Computed values

[rev-vdW-DF2] reaction AlH3(N(CH3)3)* → AlH3* + N(CH3)3* on Mo(110) precovered with 2.9 (CH3)3CN per nm², cell cross-section 1.75 nm^2 (remark: this method missed its lab check on clean surfaces' barriers; the clean surface was searched harder than the layer; only an estimate, as no saddle converged; the clean surface's cell may differ in width): transition-state energy relative to that on the clean surface, both referenced to the gas phase = 0.72 eV
[rev-vdW-DF2] (CH3)3CNH2(a) → CH3C(CH2)(CH3)NH2(a) + H(a) on Ru(0001) precovered with 1.3 hexafluoroacetylacetonato ligands/nm², 1.59 nm² cell, hfac: hexafluoroacetylacetonate (remark: this method missed its lab check on clean surfaces' barriers; the clean surface's cell may differ in width): transition-state energy relative to that on the clean surface, both referenced to the gas phase = -0.70 eV
[rev-vdW-DF2] reaction HF* → F* + H* on Si-terminated MnP-type RhSi(011) (axes b < a < c) precovered with 10.1 F per nm², cell cross-section 1.58 nm^2 (remark: this method missed its lab check on clean surfaces' barriers; the layer has a lower arrangement that the search missed; the surface itself rearranges; counts from the reactant's rearranged layer; the top may be too high, as its layer is in a higher form than the reactant's; may include a further rebuilding of the surface): transition-state energy relative to that on the clean surface, both referenced to the gas phase = 0.30 eV
[RPBE//rev-vdW-DF2] reaction Ni(Me-amd)2* → Ni(CH3NC(CH3)NCH2)(Me-amd)* + H* on Al/Ni-terminated NiAl(110) precovered with 5.5 C2H5 per nm², 1.64 nm² cell, Me-amd: N,N'-dimethylacetamidinate (remark: the barrier may be far too high, as the path may not begin at the reactant's lowest pose; counts from the reactant's rearranged layer; the top may be too high, as its layer is in a higher form than the reactant's; the search may have missed a lower arrangement of the layer; getting through the layer probably has a higher barrier; it binds differently on the clean surface): transition-state energy relative to that on the clean surface, both referenced to the gas phase = 4.74 eV
[rev-vdW-DF2] CH3OH(ad) → CH2OH(ad) + H(ad) on EtCp/Rh(211) (EtCp precoverage 1.7 × 10¹⁴ cm⁻²), cell cross-section 1.78 nm^2 (remark: this method missed its lab check on clean surfaces' barriers; the clean surface's cell may differ in width): transition-state energy relative to that on the clean surface, both referenced to the gas phase = 0.14 eV
[RPBE//rev-vdW-DF2] the reaction Si3H8* → SiH3SiHSiH3* + H* on Si-terminated NbSi2(10-12) precovered with 7.8 CH3 per nm², 1.53 nm² cell (remark: the barrier may be too high, as the path starts above the reactants' lowest state; the surface itself rearranges; the layer rearranges into a higher form than its reference, and a lower one may exist; may include a further rebuilding of the surface; it binds differently on the clean surface): transition-state energy relative to that on the clean surface, both referenced to the gas phase = 2.48 eV
[RPBE//rev-vdW-DF2] SiH3CH3* dissociation to SiH2CH3* and H* on the Co/Si-terminated CoSi(100) surface at a preadsorbed CO coverage of 3.4 nm⁻², cell cross-section 1.17 nm^2 (remark: the clean surface's value is doubtful): transition-state energy relative to that on the clean surface, both referenced to the gas phase = -0.05 eV
[rev-vdW-DF2] the reaction Ir(C2H4)2(Cp)* → Ir(C2H4)(Cp)* + C2H4* on Ir(111) precovered with 7.4 O per nm², 1.61 nm² cell (remark: this method missed its lab check on clean surfaces' barriers; the barrier may be far too high, as the path may not begin at the reactant's lowest pose; DFT didn't follow the whole path; the clean surface's value is doubtful): transition-state energy relative to that on the clean surface, both referenced to the gas phase = -0.27 eV
[RPBE//rev-vdW-DF2] the reaction Si2H6* → 2 SiH3* on Si-terminated CoSi2(111) precovered with 0.7 iPr-dad per nm², 1.49 nm² cell, iPr-dad: 1,4-diisopropyl-1,4-diazabutadiene (remark: the clean surface's cell may differ in width): transition-state energy relative to that on the clean surface, both referenced to the gas phase = 0.04 eV
[r2SCAN+rVV10//rev-vdW-DF2] the reaction TiCl4* → TiCl3* + Cl* on Si-terminated C54-TiSi2(111) precovered with 17.6 H per nm², 1.36 nm² cell (remark: the same calculation in rev-vdW-DF2 missed its lab check on clean surfaces' barriers; the layer has a lower arrangement that the search missed; the barrier may be too high, as the path starts above the reactants' lowest state; the surface itself rearranges; the search may have missed a lower arrangement of the layer; may include a further rebuilding of the surface; it binds differently on the clean surface): transition-state energy relative to that on the clean surface, both referenced to the gas phase = 0.82 eV
[optB88-vdW//rev-vdW-DF2] Si2H6* splitting into 2 SiH3* on Si-terminated Mo3Si(110) precovered with 5.9 I per nm², cell cross-section 1.35 nm^2 (remark: the same calculation in rev-vdW-DF2 missed its lab check on clean surfaces' barriers; the layer rearranges into a higher form than its reference, and a lower one may exist; it binds differently on the clean surface; the clean surface's value is doubtful): transition-state energy relative to that on the clean surface, both referenced to the gas phase = 3.04 eV
[rev-vdW-DF2] reaction Ti(N(CH3)2)2Cl2* → Ti(N(CH3)2)Cl2* + N(CH3)2* on Al-terminated Al3Ti(110) precovered with 8.6 Cl per nm², cell cross-section 1.4 nm^2 (remark: this method missed its lab check on clean surfaces' barriers; the surface itself rearranges; the program warned about an electronic state; may include a further rebuilding of the surface; the layer is metastable; only an estimate, as no saddle converged; it binds differently on the clean surface): transition-state energy relative to that on the clean surface, both referenced to the gas phase = 4.37 eV